[HISS] silicon vacancy close to the interface between a SiO₂ overlayer and 4H-SiC(11-20), 0.7 Å into the 4H-SiC from interface 2, at a site bonded to 3 C + 1 O (remark: one site in one model; a metastable level in HSE06; the defect moves or rebonds away from this site; includes a wider rearrangement of the stack; its rebonding leaves an atom further out short of a bond; a broken-symmetry spin state; the same calculation in HSE06 missed its lab check): transition level above valence band of 4H-SiC (+1/0) = 3.16 eV, transition level above valence band of 4H-SiC (0/-1) = 2.14 eV